Simulation summary

Crystal	Symmetry	Method	Remark	E_f [eV atom⁻¹]
In5Bi3S3	Pmm2	r2SCAN+D3(BJ)	doubtful: it includes the strain energy of another functional's geometry	-0.30
ordered Hg0.75Cd0.25S0.5Se0.5	R-3m	MACE-MPA-0 (machine-learned potential)	-	-0.14